DFT results

At the PBE0-D3(BJ)//ωB97X-D3(BJ) level, the gas-phase formation of SiClF3 and Al(CH3)2F from SiF4 and Al(CH3)2Cl via ligand exchange (remark: not checked against measurements) shows an enthalpy change from reactants to products at 298 K of 31.4 kJ mol⁻¹.
At the PBE0-D3(BJ) level, the gas-phase reaction WCl5 + HF → WFCl4 + HCl (remark: spin-orbit coupling is treated only roughly) shows a reaction enthalpy change, ΔH_rxn (298 K) of -9.5 kJ mol⁻¹ and a reaction entropy at 298 K and 1 bar of 10 J/(mol K).